First-principles data

Calculations on a substitutional Ag impurity at the Zn site (Ag$_{Zn}$) in ZnInGaO$_4$ (R3m, No. 160) with HSE yield a minimum Ag–O interatomic distance in charge state -1 of 2.15 Å and a displacement of Ag from the lattice site in charge state -1 of 0.22 Å. Calculations on the reaction Ir(CH3C(O)CHC(CH2)O)(acac)* → Ir(acac)* + CH3C(O)CHC(CH2)O* on Si-terminated IrSi(011) (axes b < a < c) (acac: acetylacetonate) with harmonic transition-state theory on rev-vdW-DF2 (remark: this method missed its lab check on barriers; the barrier may be too low, as DFT didn't follow the whole path; the barrier may be far too high, as the path may not begin at the reactant's lowest pose) yield a log10(k$_f$/s⁻¹) at 200 °C of 3.6, a log10(k$_f$/s⁻¹) at 300 °C of 5.6, a log10(k$_f$/s⁻¹) at 400 °C of 7.0 and a lg(k$_{rev}$/s⁻¹) at 300 °C, site-normalised, unit coverages of -0.3.